DFT results

ordered Sn0.125Ge0.875 (I-42m)
functional: GGA-PBE
cell length a: 5.879 angstrom
lattice parameter c: 11.74 angstrom
crystal density: 5.132 g cm⁻³
mean nearest-neighbour (NN) spacing: 2.520 angstrom

B2NP (P-4m2), Pm order with 67% unlike pairs
functional: r2SCAN meta-GGA
calculated energy gap: 0.68 eV

Ti3C2Ge (P6_3/mmc), +0.8% equibiaxial strain in (0001)
functional: GGA-PBEsol
V/N: 12.2 Å³/atom

Ru3Rh2Al5 (P4/mmm), -2% equibiaxial strain in (100)
functional: GGA-PBEsol
remark: doubtful: the k-mesh, or the interpolation on it, may be too coarse
electronic density of states at the Fermi level N(EF): 0.559 states/eV per atom

InScAlN3 (P3m1)
functional: r2SCAN meta-GGA
hole effective mass (harmonic mean over directions): 0.632 m₀

Fe8Co5Ni3 (P2/m)
functional: GGA-PBE
V/N: 11.5 Å³/atom

Hf2ZrTiN4 (P2/m), -1% equibiaxial strain in (001)
functional: GGA-PBE
average DOS within approximately ±0.2 eV of the Fermi level: 0.371 states/eV per atom

SbNbO4 (Cmmm)
functional: GGA-PBEsol
hole effective mass (harmonic mean over directions): 0.982 m₀